## tetragonal Ta4Rh4Ga2BiSb (No. 82)
PBEsol results
elastic Debye temperature: 303.8 K

## L12 TaRh3 (Pm-3m), +2.4% uniaxial strain along [001]
r²SCAN+rVV10 results
density of states within about 0.2 eV of the Fermi level: 0.496 states/eV per atom
mean Fermi velocity: 5.478 10⁵ m/s
energy relative to the unstrained cell: 8.432 meV/atom
uniaxial stress, positive in tension: 7.897 GPa

## orthorhombic CsGaH2 (cesium gallium hydride) (No. 63)
PET-OMAD-S (machine-learned potential) results
lowest optical phonon at the zone centre (negative if imaginary): 49.60 cm⁻¹

## tetragonal ZrNb3C2N2 (No. 123), on the lattice of TiNb3C2N2
r2SCAN results
density of states within about 0.2 eV of the Fermi level: 0.346 states/eV per atom

## R-Nb2O5, -2% uniaxial strain along [010]
PBEsol results
remark: without LO-TO splitting
top optical phonon: 819 cm⁻¹
experiment: unstrained Nb2O5 (N, C2/m): highest zone-centre phonon = 995 cm⁻¹ (298 K)

## cubic intermetallic Mn2FeIn (No. 216)
HSE06 results
remark: not the ground state
volume: 17.3 Å³ per atom

## rhombohedral Pb2AlTaO6 (lead aluminum tantalum oxide) (No. 148)
PBEsol results
mean electron mass: 0.26 electron masses

## orthorhombic AsNO (No. 24)
r2SCAN results
density: 3.911 g/cm³
mean distance to the nearest neighbour: 1.744 Å
lattice constant a: 4.789 Å
lattice constant b: 5.092 Å
lattice constant c: 7.308 Å
mean distance from the As site to its 4 nearest neighbours: 1.748 Å